Within rev-vdW-DF2, the band of the scissor of AsH2 bonded to Ge (one mode per cell) at the reacting site after the step AsH3(g) → AsH2* + H* (at the two atoms of one dimer (bare Ge and bare Ge)) on clean, 2×1-reconstructed (001) face of germanium (2.6 nm² per periodic cell) (remark: the product may have lower forms) is found to have a harmonic frequency of 941 cm⁻¹.
Within PBEsol, the band of the O-H stretch of hydrogen-bonded OH bonded to three Al (the higher in wavenumber of 2 such; one mode per cell) at the reacting site after the step O-H* + HfCl4 → O-HfCl3* + HCl on hydroxylated (1-102) face of α-Al2O3 with 4.1 singly coordinated and 4.1 multiply coordinated OH groups per nm² (1.2 nm² per periodic cell) (remark: such values missed their lab check in r2SCAN+rVV10; the product may have lower forms) is found to have a harmonic frequency of 2188 cm⁻¹.
The band of the bend of OH bonded to Mo and Zn (mixed with the Mo-O stretch of OH bonded to Mo and Zn; the lower in wavenumber of 2 such; one mode per cell) at the reacting site after the step O-H* + MoO2Cl2 → O-MoO2Cl* + HCl on hydroxylated (0001)-oriented wurtzite ZnO surface with 5.6 × 10¹⁴ bridging OH/cm² (1.1 nm² per periodic cell) was studied in r2SCAN+rVV10 (remark: such values missed their lab check in r2SCAN+rVV10; the slab has an unscreened polarization field; the product may have lower forms), where its harmonic frequency equals 516 cm⁻¹.
The (B(Ge) + P(Ge)) complex in zinc-blende Si0.5Ge0.5 in F-43m (an ordered alloy, charge 0, Cs symmetry, local vibrational mode: the 2nd highest of 10) was studied in RPBE at r2SCAN's lattice, where its ω_harm (64-site cell, 1 k-point) equals 610 cm⁻¹.
The band of the antisymmetric W-F stretch of F bonded to Mo and W (the lower in wavenumber of 2 such; one mode per cell) at the reacting site before the step WF4* → WF3* + F* (earlier: WF6 dissociates at its bond to F, then the fragment gives F to the face) on clean Mo(110) (1.1 nm² per periodic cell) was studied in PBEsol (remark: such values missed their lab check in r2SCAN+rVV10), where its harmonic frequency equals 489 cm⁻¹.
The band of the umbrella of CH3 bonded to Si (3 modes per cell) at the reacting site after the step O-H* + SiMe3(NMe2) → O-SiMe3* + HNMe2 on α-quartz SiO2(0001) with 9.7 geminal silanols per nm² (1.4 nm² per periodic cell) was studied in r2SCAN+rVV10 (remark: such values missed their lab check in r2SCAN+rVV10; the product may have lower forms), where its intensity-weighted band centre (harmonic) equals 1267 cm⁻¹ and its harmonic vibrational frequency upon H-to-D isotopic substitution equals 1012 cm⁻¹.
Within r2SCAN+rVV10, the band of the scissor of CH2 bonded to two C (one mode per cell) at the reacting site after the step N-H* + Ru(EtCp)(dmpd) → N-Ru(EtCp)* + Hdmpd (dmpd = 2,4-dimethylpentadienyl) on (0001) face of beta-Si3N4 carrying 6.0 NH2 sites and 6.0 NH sites per nm² (1.5 nm² per periodic cell) (remark: such values missed their lab check in r2SCAN+rVV10; the product may have lower forms) is found to have a harmonic frequency of 1456 cm⁻¹.
Within rev-vdW-DF2, the band of the C-C stretch of CH bonded to two C (the 2nd highest in wavenumber of 4 such; 2 modes per cell) at the reacting site after the step RuCp2 → Ru(C5H5)* + C5H5* on clean Al(111) (1.1 nm² per periodic cell) (remark: such values missed their lab check in r2SCAN+rVV10; the product may have lower forms) is found to have an intensity-weighted band centre (harmonic) of 1337 cm⁻¹.
Within r2SCAN, Be(Zr) in baddeleyite (zirconium(IV) oxide) (charge -2, C1 symmetry, local vibrational mode: the highest of 2) (remark: its lab check passed, but had no case like this) is found to have a harmonic vibrational frequency of 1003 cm⁻¹ and a harmonic LVM frequency with one ¹⁶O located 1.53 Å from the defect Be replaced by ¹⁸O of 994 cm⁻¹.
The band of the antisymmetric deformation of GeH3 bonded to Si (2 modes per cell) at the reacting site after the step GeH4(g) → GeH3* + H* (at the two atoms of one dimer (bare Si and bare Sn)) on clean, 2×1-reconstructed (001) face of silicon (2.4 nm² per periodic cell) was studied in PBEsol (remark: the product may have lower forms), where its intensity-weighted band centre (harmonic) equals 838 cm⁻¹.
Within PBEsol, the band of the bend of CH bonded to two C (the 3rd highest in wavenumber of 3 such; one mode per cell) at the reacting site after the step aniline → NHPh* + H* (aniline dissociates at a bond to H) on clean Co(0001) (0.8 nm² per periodic cell) (remark: such values missed their lab check in r2SCAN+rVV10; the product may have lower forms) is found to have a harmonic frequency of 801 cm⁻¹.
Within r2SCAN+rVV10, the band of the O-H stretch of OH bonded to Ga (one mode per cell) at the reacting site after the step O-H* + SiMe3(NMe2) → O-SiMe3* + HNMe2 on a-InGaZnO4 (6.9 OH/nm²) (1.2 nm² per periodic cell) (remark: such values missed their lab check in r2SCAN+rVV10; one small patch, and a learned potential made the glass; the product may have lower forms) is found to have a harmonic frequency of 3797 cm⁻¹, an anharmonic frequency (Morse estimate) of 3611 cm⁻¹ and a harmonic vibrational frequency upon H-to-D isotopic substitution of 2764 cm⁻¹.